According to HSE06 on r²SCAN geometries, an H on metal at an O vacancy holding one H (charge -1; with two electrons trapped on metals) in amorphous oxide with a metal composition of In:Ga:Zn = 5:1:6 (remark: such values missed their lab check, which had only other elements; a learned potential made the glass; most sites may ionize in a larger cell; some sites aren't minima in HSE06; some sites include a lasting rearrangement of the glass; most sites are probably less stable than at charge +1) has a size of the quadrupole coupling C_Q of ²H (mean over the 10 sites where it's bonded to 1 In and 1 Zn) of 0.062 MHz and a size of the quadrupole coupling C_Q of ²H (mean over the 3 sites where it's bonded to 2 Zn) of 0.076 MHz.
At the r2SCAN meta-GGA level, an H on metal at an O vacancy holding two H (charge +2) in amorphous InGaO_x (In/Ga = 2/1) (remark: such values missed their lab check, which had only other elements; a learned potential made the glass; some sites include a lasting rearrangement of the glass) shows a size of the quadrupole coupling C_Q of ²H (mean over 8 sites) of 0.054 MHz, a size of the quadrupole coupling C_Q of ²H (lowest of 8 sites) of 0.031 MHz, a size of the quadrupole coupling C_Q of ²H (highest of 8 sites) of 0.079 MHz and a scatter (1σ) of the size of the quadrupole coupling C_Q of ²H (over 8 sites) of 0.018 MHz.
According to LAK on r²SCAN geometries, an H on metal at an O vacancy holding two H (charge 0) in amorphous In-Ga-Zn oxide (In:Ga:Zn = 3:1:1) (remark: such values missed their lab check, which had only other elements; a learned potential made the glass; some sites aren't minima in HSE06; some sites include a lasting rearrangement of the glass) has a size of the quadrupole coupling C_Q of ²H (mean over 16 sites) of 0.067 MHz, a size of the quadrupole coupling C_Q of ²H (lowest of 16 sites) of 0.050 MHz, a size of the quadrupole coupling C_Q of ²H (highest of 16 sites) of 0.090 MHz, a scatter (1σ) of the size of the quadrupole coupling C_Q of ²H (over 16 sites) of 0.012 MHz, a size of the quadrupole coupling C_Q of ²H (mean over the 3 sites where it's bonded to 1 In and 1 Ga) of 0.079 MHz and a size of the quadrupole coupling C_Q of ²H (mean over the 6 sites where it's bonded to 1 In and 1 Zn) of 0.064 MHz.
At the LAK on r²SCAN geometries level, an H on metal at an O vacancy holding one H (charge -1; with two electrons trapped on metals) in amorphous InGaZnO₄ with a low mass density of 5.24 g cm⁻³ (remark: such values missed their lab check, which had only other elements; a learned potential made the glass; some sites may ionize in a larger cell; some sites include a lasting rearrangement of the glass; most sites are probably less stable than at charge +1) shows a size of the quadrupole coupling C_Q of ²H (mean over the 7 sites where it's bonded to 1 In and 1 Zn) of 0.062 MHz and a size of the quadrupole coupling C_Q of ²H (mean over the 3 sites where it's bonded to 2 Zn) of 0.070 MHz.
According to r2SCAN meta-GGA, an H on metal at interstitial H (charge -1) in amorphous oxide with a metal composition of In:Ga:Zn = 1:1:2 (remark: such values missed their lab check, which had only other elements; a learned potential made the glass; some sites include a lasting rearrangement of the glass; most sites probably have a lower form) has a size of the quadrupole coupling C_Q of ²H (mean over 33 sites) of 0.060 MHz, a size of the quadrupole coupling C_Q of ²H (lowest of 33 sites) of 0.031 MHz, a size of the quadrupole coupling C_Q of ²H (highest of 33 sites) of 0.108 MHz, a scatter (1σ) of the size of the quadrupole coupling C_Q of ²H (over 33 sites) of 0.021 MHz, a size of the quadrupole coupling C_Q of ²H (mean over the 8 sites where it's bonded to 1 Ga and 1 Zn) of 0.069 MHz and a size of the quadrupole coupling C_Q of ²H (mean over the 4 sites where it's bonded to 1 In and 1 Ga) of 0.073 MHz.
According to LAK on r²SCAN geometries, a hydroxyl's H at an O vacancy holding two H (charge +2) in amorphous InZnO_x (In/Zn = 1/5) (remark: such values missed their lab check, which had only other elements; a learned potential made the glass; some sites include a lasting rearrangement of the glass) has a size of the quadrupole coupling C_Q of ²H (mean over 6 sites) of 0.198 MHz, a size of the quadrupole coupling C_Q of ²H (lowest of 6 sites) of 0.134 MHz, a size of the quadrupole coupling C_Q of ²H (highest of 6 sites) of 0.278 MHz and a scatter (1σ) of the size of the quadrupole coupling C_Q of ²H (over 6 sites) of 0.056 MHz.
At the HSE06 on r²SCAN geometries level, an H on metal at an O vacancy holding two H (charge +2) in amorphous InGaO_x (In/Ga = 3/1) (remark: such values missed their lab check, which had only other elements; a learned potential made the glass; some sites include a lasting rearrangement of the glass) shows a size of the quadrupole coupling C_Q of ²H (mean over 8 sites) of 0.057 MHz, a size of the quadrupole coupling C_Q of ²H (lowest of 8 sites) of 0.022 MHz, a size of the quadrupole coupling C_Q of ²H (highest of 8 sites) of 0.101 MHz and a scatter (1σ) of the size of the quadrupole coupling C_Q of ²H (over 8 sites) of 0.030 MHz.
According to HSE06 on r²SCAN geometries, an H on metal at an O vacancy holding one H (charge -1; with two electrons trapped on metals) in amorphous InGaO_x (In/Ga = 1/5) (remark: such values missed their lab check, which had only other elements; a learned potential made the glass; some sites may ionize in a larger cell; some sites aren't minima in HSE06; some sites include a lasting rearrangement of the glass; most sites are probably less stable than at charge +1) has a size of the quadrupole coupling C_Q of ²H (mean over 29 sites) of 0.077 MHz, a size of the quadrupole coupling C_Q of ²H (lowest of 29 sites) of 0.037 MHz, a size of the quadrupole coupling C_Q of ²H (highest of 29 sites) of 0.116 MHz, a scatter (1σ) of the size of the quadrupole coupling C_Q of ²H (over 29 sites) of 0.019 MHz, a size of the quadrupole coupling C_Q of ²H (mean over the 6 sites where it's bonded to 1 Ga) of 0.078 MHz and a size of the quadrupole coupling C_Q of ²H (mean over the 13 sites where it's bonded to 2 Ga) of 0.084 MHz.